First-principles data

| crystal | space group | case | method | remark | result |
|---|---|---|---|---|---|
| a free-standing (100) film of 2 cation layers cut from monoclinic (P21/c) HfO2 | - | bare | r2SCAN+rVV10 | the same calculation in HSE06 missed its lab check; the k-mesh can miss a band edge | IP (bulk VBM, average of both sides) 7.69 eV |
| C5H6(a) → C5H5(a) + H(a) on CoAl(110) (Al/Co-terminated) | - | - | r2SCAN+rVV10//rev-vdW-DF2 | the same calculation in rev-vdW-DF2 missed its lab check; the slab's lower magnetic state isn't used | intrinsic activation energy of the surface step, from the adsorbed reactant 0.93 eV; Ea,app (from the gas-phase reactant) -1.46 eV |
| Ga2O3 (amorphous) | - | Ga atom (neighbours O at 1.87, 1.88 and 1.97 Å; H at 1.57 Å; nearest metal Ga at 3.07 Å; 1.57 Å from the defect) at interstitial H (charge -1; as H on metal; nearest metals Ga at 1.6 Å, Ga at 2.2 Å, Ga at 2.5 Å, Ga at 2.6 Å and Ga at 3.2 Å) | DFT-r2SCAN | not checked against measurements; a learned potential made the glass; usually not the lowest form at this charge; includes a lasting rearrangement of the glass; without the cell's charged background, about 0.2 eV higher per unit of positive charge; with the core hole its sign may differ | initial-state gallium 1s core-electron binding energy minus its mean value in the film without defects 0.26 eV; ΔEB(Ga 1s, initial state) with respect to the same site in the defect-free cell 0.01 eV |
| InGaZnO4 (amorphous) | - | Ga atom (bonded to 4 O; 3.63 Å from the defect) at interstitial H (charge +1; as a hydroxyl; nearest metals Zn at 2.5 Å, In at 2.6 Å, Ga at 3.0 Å, In at 3.0 Å and In at 3.2 Å) | LAK on r2SCAN geometries | such values missed their lab check; a learned potential made the glass; includes a lasting rearrangement of the glass | ⁷¹Ga QCC (C_Q) -20.6 MHz |
| gas-phase dissociative electron attachment e⁻ + PhEt → CH2Ph⁻ + CH3 | - | parent molecule: ethylbenzene | PBE0-D3(BJ)//ωB97X-D3(BJ) | not checked against measurements | thermodynamic threshold energy at 0 K 2.38 eV |
| Hf(NMe2)4 adsorbed on bare InP(110) | - | non-dissociative adsorption, θ = 0.68 nm⁻² | r2SCAN+rVV10 | this method missed its lab check | adsorption energy (negative if bound) -2.12 eV |
| ZrAl3 | No. 139 | D0_23 structure, 0.2 at.% excess Al | r2SCAN + dilute-defect thermodynamics | this method missed its lab check on diffusion in compounds; a lower path may exist | apparent c-axis diffusion activation energy at 300 °C, Al antisite–vacancy complex mechanism, formation plus migration 5.03 eV; effective Ea of diffusion by the divacancy mechanism at 300 °C, c direction, sum of formation and migration energies 4.97 eV; Q_eff (Al interstitial, ∥ c, 300 °C), formation plus migration 3.15 eV; Q_eff (Zr interstitial, ∥ c, 300 °C), formation plus migration 9.79 eV |
| amorphous SiO2 with 4.1 OH per nm² | - | reaction O-[C3H9Si]* + AlMe2(OiPr) → O-AlMe(OiPr)* + [C3H9Si]Me (AlMe2(OiPr) = isopropoxodimethylaluminium) at a full inhibitor layer of (dimethylamino)trimethylsilane (bound by SiMe3(NMe2) + H* → SiC3H9* + C2H7N; 2.8 per nm²), less one molecule per cell,, 1.45 nm² cell, gas at 10 Pa | transition-state theory on rev-vdW-DF2//r2SCAN+rVV10 | not checked against measurements; one patch of a glass that a learned potential made; the slab has a lower form; with estimated vibrations | log10 of the net turnover frequency in s⁻¹ at 150 °C, neglecting competing reactions -12.7; log10 of the net turnover frequency in s⁻¹ at 250 °C, neglecting competing reactions -10.8; log10 of the net turnover frequency in s⁻¹ at 350 °C, neglecting competing reactions -9.5 |
| the aqueous cleavage of the Si-O bond of SiF3-OSi(OH)3 (a cluster model of SiO2) by water (helped by NH3) | - | 3 further explicit waters, etchant at 1 mol/L, associative path | LC-ωPBE-D3(BJ)/SMD//B3LYP-D4 | this method missed its lab check; the change with temperature is unreliable | log₁₀(k_TST/s⁻¹) per bond (80 °C, [etchant] = 1 M) 3.7 |
| amorphous indium gallium zinc oxide (In:Ga:Zn = 2:3:1 in atomic ratio) with interstitial oxygen | - | at a site where it rests at charge 0 as a peroxide ion, with O bonded to In at 2.12 Å, In at 2.19 Å, and O bonded to Ga at 2.00 Å, Ga at 2.03 Å | HSE06 (relaxed in HSE06) | a learned potential made the glass; not checked against measurements, and a related check on crystals missed; the RPA puts such levels lower in energy; one site in one model | transition level ε(0/2−) measured down from the CBM 1.23 eV |
| AlH2(Me-amd)* → AlH2* + Me-amd* over Ir(111) | - | Me-amd: N,N'-dimethylacetamidinate | harmonic transition-state theory on RPBE//rev-vdW-DF2 | - | reactive sticking coefficient at 300 °C (log10) 0.0 |
| Mo(cyclo[CCHCHCHCHCH]) on the Mo(321) surface | - | - | r2SCAN+rVV10//rev-vdW-DF2 | the same calculation in rev-vdW-DF2 missed its lab check | ΔEf (vs. Mo(s), CH4(g), H2(g)) 5.32 eV |
| gaseous ZnEt(NH2) | - | name: amido(ethyl)zinc | ωB97X-D3(BJ) | - | Hirshfeld atomic charge of Zn 0.51 e; Hirshfeld (stockholder) charge of the coordinated ethyl group -0.23 e; Hirshfeld partial charge on the amido ligand -0.28 e |
| silicon-doped Hf0.5Zr0.5O2 in the polar Pca2_1 phase, Si on 6.25% of cation sites | - | in-plane lattice fixed to the polar phase's (001) plane at +1% biaxial strain, most stable orientation of this phase, one Hf15Zr15Si2O64 special quasirandom structure | r2SCAN+rVV10 | - | CN_eff(O) 3.0; mean O bond length 2.079 Å |
| NbN | No. 187 | copper diffusion via vacancies, occupying the N lattice site, associated with a missing N atom | HSE06 on r2SCAN geometries | not checked against measurements; a hybrid on so coarse a k-mesh is unreliable in a metal; activation energies built on it missed their lab check | migration barrier within the (001) plane 2.93 eV |
| L12 Pb3La | - | relaxed using the r2SCAN functional | r2SCAN + Boltzmann transport with a constant mean free path | this method missed its lab check; the mean Hall coefficient's sign depends on the scattering that is assumed | ordinary low-field Hall coefficient RH at 295 K (negative for electrons) 0.825 ×10⁻¹⁰ m³/C |